DFT results

PBEsol on r2SCAN+rVV10 geometries gives a free-standing (111) film of 6 cation layers cut from monoclinic (P21/c) Hf0.5Zr0.5O2 (Hf and Zr in alternate planes, bare, doped with 2 La for Hf and 1 O vacancy per 49 Å² cell, dopants in the second cation layer) (remark: not checked against measurements) a La solution energy with hexagonal La$_{2}$O$_{3}$ as reactant and monoclinic HfO$_{2}$ as product of 0.065 eV per La and a change in the vacuum level difference across the slab relative to the undoped slab (surface closer to the dopants minus surface farther away) of -0.66 eV.